First-principles data

r2SCAN meta-GGA run on Ba₇In₂Se₆F₈ [C2/m], (001) surface, terminated by half a plane of BaF₂ over Ba finished: direction-averaged surface stress (tensile positive) = 0.6 N/m
r2SCAN meta-GGA run on fergusonite lutetium orthoniobate, (11-1) surface, terminated by O over Lu finished: direction-averaged surface stress (tensile positive) = 1.6 N/m
r2SCAN+rVV10 run on Rb₂Pt₃S₄ [Fmmm], (001) surface, terminated by Rb over 2 S finished: direction-averaged surface stress (tensile positive) = 0.2 N/m
r2SCAN meta-GGA run on Fe₆Si [R-3m], (0001) surface, terminated by half a plane of Si over Fe finished: direction-averaged surface stress (tensile positive) = 1.7 N/m